Calculated properties

According to GW (G₀W₀@r2SCAN), Li₂Ba₂ZrS₅ (C2/m, No. 12) ((001) biaxial strain, ε∥ = +1%, ε⊥ = 0) has a computed VBM–CBM gap of 2.39 eV.
At the DFT-HSE06 level, Ti2W2C3 (I4/mmm) shows a computed VBM–CBM gap of 0.00 eV.
At the DFT-HSE06 level, La₂GaGe₃ (C2, No. 5) shows a computed VBM–CBM gap of 0.00 eV.
According to mBEEF, Zn2Ni3As (R-3m) has a computed VBM–CBM gap of 0.00 eV.